According to r2SCAN, a Zn atom (bonded to 4 O; 3.88 Å from the defect) at an O vacancy holding two H (charge 0; as two H on metals; the missing O was bonded to 1 In, 1 Ga and 1 Zn; nearest metals Zn at 1.9 Å, Ga at 1.9 Å, In at 2.3 Å, Zn at 3.4 Å and Zn at 3.5 Å) in amorphous In-Ga-Zn oxide (In:Ga:Zn = 5:1:6) (remark: such values missed their lab check; a learned potential made the glass) has a C_Q(⁶⁷Zn) of 34.6 MHz and an EFG asymmetry parameter η of 0.72.

According to transition-state theory on HSE06-D3(BJ)//r2SCAN+rVV10, bis(ethylcyclopentadienyl)ruthenium adsorbed on a full inhibitor layer of acetylacetone (enol) (bound by Hacac + NH2* → C5H7O2* + NH3; 3.4 per nm²) on amorphous Si₃N₄ surface with 4.3 NH₂ nm⁻² and 4.3 NH nm⁻² (lateral cell area: 1.16 nm²) (remark: not checked against measurements; one patch of a glass that a learned potential made; the slab has a lower form; with estimated vibrations) has an activation energy of non-dissociative desorption at 250 °C (Arrhenius) of 0.65 eV, a log10 of the rate coefficient for molecular desorption in s⁻¹ at 150 °C of 10.5, a log10 of the rate coefficient for molecular desorption in s⁻¹ at 250 °C of 12.0 and a log10 of the rate coefficient for molecular desorption in s⁻¹ at 350 °C of 13.0.

At the HSE06 on r2SCAN+rVV10 geometries level, 5L-MoS₂ in the AbA/CaC/AcA/CaC/AbA stacking configuration (stacking sequence read from the bottom up, capital letters denote anions) (remark: not checked against measurements) shows an average electrostatic potential at the atoms of layer 2 relative to those of layer 1 (layers numbered from the bottom) of 56.5 mV, an average electrostatic potential at the atoms of layer 3 relative to those of layer 2 (layers numbered from the bottom) of -0.1 mV, an average electrostatic potential at the atoms of layer 4 relative to those of layer 3 (layers numbered from the bottom) of 0.1 mV and an average electrostatic potential at the atoms of layer 5 relative to those of layer 4 (layers numbered from the bottom) of -56.5 mV.

According to r2SCAN+rVV10, Cl-covered GaAs(110) at a coverage of 8.9 Cl atoms/nm², starting from the clean surface (lateral cell area of 1.35 nm²) (remark: a rebuilt layer, which a real surface needn't reach) has a mean Bader charge on the unmodified surface, lifted Ga bonded to 2 added Cl of 0.68 e and an average Bader atomic charge after the modification, for lifted surface Ga bonded to 2 of the added Cl of 1.20 e.

At the r2SCAN level, an O atom (bonded to 3 In and 1 Zn; 3.33 Å from the defect) at interstitial H (charge -1; as H on metal; nearest metals In at 1.8 Å, In at 2.0 Å, In at 3.3 Å, Zn at 3.4 Å and Ga at 3.4 Å) in amorphous InGaZnO4 of low density (5.53 g/cm³) (remark: such values missed their lab check; a learned potential made the glass; usually not the lowest form at this charge) shows a ¹⁷O NMR quadrupolar coupling parameter C_Q of 3.69 MHz and an EFG asymmetry parameter η of 0.30.

At the r2SCAN+rVV10 level, a top Al atom (originally bonded to 3 O and 3 F) carrying 3 Cl (the surface has 3 F fewer) on fluorinated α-Al₂O₃ (0001) surface with an F coverage of 15.3 nm⁻² (lateral cell area of 1.37 nm²) (remark: a state may be metastable) shows a Bader net atomic charge (NAC) of Al of 2.55 e, a total ligand charge by Bader partitioning of -2.43 e, an Al atom outward displacement of 0.11 Å, a shortest Al–surface bond length of 1.94 Å and a number of remaining Al–surface bonds of 3.

According to ωB97M-V//ωB97X-D3(BJ), the gas-phase dissociative ionization e⁻ + In(dmae) → In + dmae⁺ (rearranged) + 2 e⁻ (dmae: 2-dimethylaminoethoxo) (remark: not checked against measurements) has a reaction threshold energy from thermochemistry at 0 K of 8.63 eV.

According to HSE06 ΔSCF on r2SCAN+rVV10 geometries, a Mo atom (in C10H23MoN3; bonded to 3 N, and to O of the surface) of the adsorbed product of the step O-Mo(NtBu)2(NMe2)* + O → O-Mo(NtBu)2(NMeCH2)* + OH (earlier: Mo(NtBu)2(NMe2)2 binds at O-H and loses NMe2 as HNMe2) on α-cristobalite SiO2(101) with 4.9 single silanols per nm² (coverage 0.61 per nm²) (remark: not checked against measurements; the product may have lower forms; about the mean of a spin-split line; less sure for a transition metal in a compound) has a core-level Mo 3d5/2 binding-energy shift (relative to Mo bonded to 4 N in gaseous Mo(NtBu)2(NMe2)2) of 0.22 eV.

At the ωB97X-D3(BJ) level, gaseous Hf(SiCl3)Cl3⁻ (doublet, anion of: trichloro(trichlorosilyl)hafnium) shows an internuclear separation R(Hf–Si) of 2.659 Å, a shortest Hf–Cl bond length (central atom to ligand) of 2.385 Å, a maximum centre-to-ligand Hf–Cl distance of 2.396 Å, a narrowest Cl–Hf–Cl angle of 108 degrees, a maximum Cl-Hf-Cl angle of 128 degrees and a smallest ∠(Cl–Hf–Si) of 95 degrees.

According to ωB97M-V//ωB97X-D3(BJ), gaseous ZnEt(NiPr2) (name: (diisopropylamido)(ethyl)zinc) (remark: not checked against measurements; the ion is at best metastable) has an adiabatic electron affinity of -0.44 eV and a vertical detachment energy (VDE) of the anion of 0.34 eV.

According to r2SCAN, interstitial Cl (Clᵢ) diffusion in zinc-blende aluminium arsenide in F4̄3m, no. 216 (path: the lowest for long-range travel, charge +1) (remark: not checked against measurements) has a ΔP_min, lowest principal value of the transition-state elastic dipole tensor less the orientational average of the ground-state one (P > 0 for expansion) of -0.4 eV, an intermediate principal component of the activation elastic dipole, saddle point minus orientation-averaged ground state (positive if it expands the crystal) of 0.0 eV and a max. principal value of the migration dipole tensor, transition state minus orientational average of the ground state (> 0 for expansion) of 5.0 eV.

At the a collision-limit estimate on CCSD(T)//PBE0-D3(BJ) level, the gas-phase reaction TeHMe → TeH + Me (remark: not checked against measurements; spin-orbit coupling is treated only roughly) shows a log10(k∞,max/s⁻¹) at 200 °C of -7.4, a log10(k∞,max/s⁻¹) at 300 °C of -3.2 and a log10(k∞,max/s⁻¹) at 400 °C of -0.3.

At the optB88-vdW//rev-vdW-DF2 level, the reaction RuH2(PF3)4(g) + SiH3CH3(g) → RuSi(s) + 4 PF3(g) + 2 H2(g) + CH4(g) (remark: this method missed its lab check, putting depositions too far uphill) shows an E_elec(products) − E_elec(reactants) of 0.71 eV, a ΔrG at 200 °C, pi = 1 bar for every gas of -2.88 eV, a ΔrG at 300 °C, pi = 1 bar for every gas of -3.57 eV and a ΔrG at 400 °C, pi = 1 bar for every gas of -4.25 eV.

According to a collision-limit estimate on ωB97M-V//PBE0-D3(BJ), the gas-phase reaction ZnH(NEt2) → Zn(NEt2) + H (remark: not checked against measurements) has a log10(k∞,max/s⁻¹) at 200 °C of -21.6, a log10(k∞,max/s⁻¹) at 300 °C of -14.9 and a log10(k∞,max/s⁻¹) at 400 °C of -10.1.

At the optB88-vdW//rev-vdW-DF2 level, the reaction SiH3CH2CHCH2* → CH2CHCH2* + SiH3* on Si-terminated PtSi(011) (axes b < a < c) (remark: the same calculation in rev-vdW-DF2 missed its lab check) shows an intrinsic activation energy of the surface step, from the adsorbed reactant of 1.03 eV and an ETS relative to the gas-phase reactant of -0.68 eV.

According to r2SCAN+rVV10, an N atom (in C6H19N3Sn; bonded to 2 C and Sn; one of 2 alike) of reacted Sn(NMe2)4 (split into C6H19N3Sn (with H from the slab, on Si) and C2H6N (on Si)) on (2×1)-reconstructed Si(100) surface with one Si–OH and one Si–H per dimer, all Si–OH on the same side of the row (adsorbed at a surface density of 0.85 × 10¹⁴ per cm²) (remark: other products may be lower) has a shortest N-C bond distance of 1.45 Å, a N-C bond length (max) of 1.46 Å, a length of the N–Sn bond of 2.04 Å and a height above the topmost non-hydrogen atom of the adsorbate-free surface of 2.2 Å.

At the rev-vdW-DF2 level, Al(acac) adsorbed on Mo(110) (acac: acetylacetonate) shows a sum of net atomic Bader charges over the adsorbate of -0.88 e, a work function change upon adsorption at one adsorbate per 1.12 nm² of -0.96 eV and a harmonic ν_max of the adsorbate of 3064 cm^-1.

At the ωB97M-V//ωB97X-D3(BJ) level, the gas-phase dissociative electron attachment e⁻ + WO2Cl → WO2 + Cl⁻ (remark: not checked against measurements; spin-contaminated) shows a reaction threshold energy from thermochemistry at 0 K of 1.26 eV.

At the optB88-vdW//rev-vdW-DF2 level, the elementary step CH₃C(O)CCHC(CCH)CH(C)CH₂* + * → CH₂CH(C)C(CCH)CHC* + CH₃CO* on Ru(101̄5) (remark: not checked against measurements) shows a reaction energy relative to isolated adsorbed species, without coadsorbate interactions of 0.16 eV.

According to optB88-vdW//r2SCAN+rVV10, the reaction Ta(NMe2)5 → C10H29N5Ta* + H* (by C-H scission; Ta(NMe2)5 = pentakis(dimethylamido)tantalum) at a full inhibitor layer of acetylacetone (enol) (bound by Hacac → C5H7O2* + ½ H2; 2.7 per nm²), less one molecule per cell, on bare Cu(111) (1.48 nm² cell) (remark: not checked against measurements; a product has no bond to the surface, and might desorb; the inhibitors move aside, over an unknown barrier) has a reaction energy to the adsorbed products, relative to the separated reactants of -0.84 eV.

According to r2SCAN, Ni on C's site in TaC in Fm-3m (remark: not checked against measurements) has a heat of solution of nickel (references: bulk Ni, diamond-phase carbon) of 2.53 eV.

According to r2SCAN + T-matrix and Boltzmann transport, Ti on Al's site in wurtzite AlN in P63mc (neutral, 1 unpaired electron, 1e20 defects/cm³) (remark: this method missed its lab check; leaves out scattering by the defect's spin or reorientation) has an in-plane (⊥ c) lattice thermal conductivity at 300 K of 165 W m⁻¹ K⁻¹ and a phonon thermal conductivity parallel to the c-axis at T = 300 K of 162 W m⁻¹ K⁻¹.

At the RPBE + transition-state theory with a kT/h prefactor level, a Si dangling bond back-bonded to three Si atoms near the HfO₂/Si(001) interface (0.7 Å into the Si from interface 2, the lower (001) face of Si against HfO2, total charge 0, reaction: Si• + NH3 → Si-NH2 + H) (remark: one path at one site in one model; the released atom ends up bonded, not free; more than one step, with one saddle converged; not checked against measurements) shows a decadic logarithm of the forward rate constant in 1/s, corrected for zero-point energy, at 125 °C of 2.3, a decadic logarithm of the forward rate constant in 1/s, corrected for zero-point energy, at 400 °C of 6.9, a log10 k_−1 (k_−1 in s⁻¹, reverse step, ZPE-corrected) at 125 °C of -1.0 and a log10 k_−1 (k_−1 in s⁻¹, reverse step, ZPE-corrected) at 400 °C of 4.9.

At the r2SCAN+rVV10 level, the BF₃/MgO(100) adsorption system with a bare substrate (molecularly adsorbed at 0.71 per nm²) shows a minimum F-Mg distance between adsorbate F and surface Mg of 2.06 Å, a minimum B-O distance between adsorbate B and surface O of 1.46 Å and a maximum change in B–F bond length upon adsorption of 0.119 Å.